Computed values

| Crystal | Symmetry | System | Functional | Remark | Result |
|---|---|---|---|---|---|
| HgGa4As4Se | R3m | F on Se's site | HSE06 hybrid DFT | - | transition level ε(+/−) measured from the VBM 0.77 eV; transition level ε(+/−) measured down from the CBM 0.21 eV |
| YAu4Zn2 | I4/mmm, no. 139 | - | r2SCAN meta-GGA | - | V_zz(Au) -11.5 ×10²¹ V/m²; (V_xx − V_yy)/V_zz at the Au site 0.99; magnitude of C_Q(Au) 152 MHz; highest nuclear quadrupole resonance frequency of gold 87.8 MHz |
| Ba2Ga6O11 | Pnnm, no. 58 | Ga_i defect, in the growth that favours it most | r2SCAN with HSE06 band edges | - | defect formation enthalpy with the Fermi energy at midgap 0.27 eV |
| SrPd3AgAu | P-6m2 | 197Au Mössbauer spectrum | r2SCAN meta-GGA | - | ΔE_Q(Au) -2.65 mm/s; V_zz(Au) -25.0 ×10²¹ V/m²; (V_xx − V_yy)/V_zz at the Au site 0.00 |
| m-lanthanum orthovanadate | - | Si_V defect, in the growth that favours it most | r2SCAN with HSE06 band edges | further charges may be stable | energy of formation for net charge 0 with the electron chemical potential at the VBM 1.49 eV; energy of formation for net charge -1 with the electron chemical potential at the VBM 2.96 eV |
| Sr8Fe2Ru2O13 | C2/m, no. 12 | - | r2SCAN meta-GGA | - | AFM ordering temperature (T_N) 120 K |
| LaIrZn2 | Cmcm | - | r2SCAN meta-GGA | - | magnitude of C_Q(Ir) 653 MHz; highest nuclear quadrupole resonance frequency of iridium 343 MHz |
| TaVPd6 | P4/mmm, no. 123 | - | r2SCAN meta-GGA | - | magnitude of C_Q(V) 3.13 MHz; highest nuclear quadrupole resonance frequency of vanadium 0.669 MHz |